crystal & symmetry & case & functional & remark & result \\
\hline
monoclinic Hf3 N8 Si3 & No. 5 & silicon-site germanium (site 2 of 2), 1 in every 6 substituted & HSE06@PBE & - & calculated largest Eg near the Fermi energy 3.067 eV; calculated E_LUMO − E_HOMO 3.067 eV \\
Sn3Ge2Se10 & P-1 & neutral Se vacancy (site 4 of 5), 30-atom cell & HSE06+D3(BJ) & - & calculated largest Eg near the Fermi energy 0.497 eV; calculated E_LUMO − E_HOMO 0.000 eV \\
monoclinic Ni2 Te3 Ti1 & No. 11 & - & BEEF-vdW & - & ΔEf -0.46 eV per atom \\
tetragonal Ca1 Ga3 Ir1 & No. 107 & (100) surface plane, 8.4 Å thick layer & HSE & - & workfunction 3.55 eV \\
cubic Ni1 Ta3 & No. 223 & nickel-site gold, 1 in every 8 substituted & optPBE-vdW & - & DOS within ~0.4 eV of EF 1.072 states/eV per atom \\
NbW3S3Se5 & P3m1 & - & mTASK & - & DOS within ~0.4 eV of EF 0.243 states/eV per atom \\
tetragonal Ca1 Ge2 Pt1 Si1 & No. 107 & - & rev-vdW-DF2 & - & DOS within ~0.4 eV of EF 0.333 states/eV per atom \\
CsRbPdSe2 & Imm2 & (100) surface, 11.5 Å film & GGA-PBEsol & doubtful & workfunction 2.63 eV \\
monoclinic O6 Sb2 U1 & No. 12 & two-dimensional crystal, N = 2 layers & HSE06+D3(BJ) & doubtful & electron band mass 4.26 m_0 \\
cubic Al1 Fe1 Mn2 & No. 216 & neutral manganese-on-iron antisite, 32-atom supercell & GGA-PBEsol & doubtful & DOS within ~0.4 eV of EF 1.013 states/eV per atom; spin polarization near EF 72.29 % \\
cubic B1 Co6 Pb2 & No. 225 & - & GGA-PBEsol & - & DOS within ~0.4 eV of EF 1.313 states/eV per atom; spin polarization near EF -36.84 %; GH 80.25 GPa; Hill Young's modulus EH 211.5 GPa; stiffness matrix element C11 280.2 GPa; stiffness matrix element C12 150.3 GPa \\
rhombohedral S3 Te1 Zn4 & No. 160 & (11-20) surface plane, 3.9 Å thick layer & GGA-PBEsol & - & CBM depth below vacuum 3.13 eV \\
hexagonal Os2 U1 & No. 194 & (10-10) surface plane, 14.0 Å thick layer & MACE-MPA-0 (machine-learned potential) & - & surface energy 2.27 J m-2 \\
tetragonal Al5 Co4 Ru1 & No. 123 & - & HSE & - & DOS within ~0.2 eV of EF 0.165 states/eV per atom \\
tetragonal Fe1 Ga1 Nb1 Ni1 & No. 119 & neutral iron-on-niobium antisite, 32-atom supercell & r²SCAN & - & average outward displacement of the defect's nearest neighbors -0.055 Å; maximum host-atom displacement 0.070 Å \\
Ga2Ge2O7 & P21/c & Cr substituting for Ge, 1 in 8 & HSE & doubtful: two programs disagree under PBEsol & highest spin moment of any atom 1.591 Bohr magnetons \\
rhombohedral As1 C1 Ti2 & No. 166 & (11-20) surface plane, 9.5 Å thick layer & r²SCAN & - & average nearest-neighbor distance ⟨dNN⟩ 2.208 Å; extent of the slab's atomic coordinates along the surface normal 8.893 Å; minimum nearest-neighbour distance 2.025 Å \\
monoclinic Al5 Co2 Ni2 Ru1 & No. 8 & cobalt-site silver (14-fold site), 1 in every 6 substituted & r²SCAN & - & DOS within ~0.4 eV of EF 0.267 states/eV per atom; spin polarization near EF 0.00 %; cell spin magnetic moment 5.917 Bohr magnetons; highest spin moment of any atom 1.139 Bohr magnetons \\
Sc2CoAl4Ge2 & I4/mmm & (100) surface, 8.0 Å film & GGA-PBEsol & - & calculated energy band gap 0.00 eV \\
cubic In1 Pd1 Pt1 Y1 & No. 216 & (110) surface plane, 7.1 Å thick layer & r2SCAN+SOC & - & surface energy 1.11 J m-2 \\
ilmenite-type NaMnCl3 & - & neutral vacant chlorine site, vs. pure elements, 30 atoms/cell & AM05 & doubtful: it includes the strain energy of another functional's geometry & ΔEf 3.98 eV \\
HfPdNiAl & P-6m2 & (11-20) surface, 8.3 Å film & PET-OMat-S (machine-learned potential) & - & surface energy 1.79 J m-2 \\
monoclinic F8 Ge2 Sn1 & No. 12 & two-dimensional crystal, N = 3 layers & HSE & - & CBM depth below vacuum 3.04 eV \\
tetragonal Ca1 Pd6 Y1 & No. 123 & neutral vacant yttrium site, vs. pure elements, 32 atoms/cell & GGA-PBEsol & - & ΔEf 5.46 eV \\
trigonal Ga1 Mn8 Ti3 & No. 156 & titanium-site vanadium (next to 1 Ga, 12 Mn and 3 Ti), 1 in every 9 substituted & DFT-LDA & - & DOS within ~0.4 eV of EF 1.164 states/eV per atom \\
orthorhombic C1 Cu1 Hf3 & No. 63 & (110) surface plane, 12.6 Å thick layer & BEEF-vdW & - & workfunction 3.37 eV \\
Li2PtO3 & C2/m & (010) surface, 9.0 Å film & GGA-PBEsol & - & surface energy 2.78 J m-2 \\
monoclinic Nb2 Pt1 Si2 & No. 12 & neutral vacant platinum site, vs. pure elements, 30 atoms/cell & MACE-MPA-0 (machine-learned potential) & - & ΔEf 1.50 eV \\
Ti3Sn5O16 & C2 & - & r²SCAN & - & ΔEf -2.42 eV per atom \\
Ga2Al & P4/mmm & - & PET-MAD-S 1.6 (machine-learned potential) & - & average volume per atom 17.9 A^3/atom \\
monoclinic Ba1 O3 Pd1 & No. 12 & (110) surface plane, 9.7 Å thick layer & SOGGA & - & CBM depth below vacuum 2.21 eV \\
Te2As2S & C2/m & - & DD-r2SCANH & - & calculated energy band gap 0.72 eV \\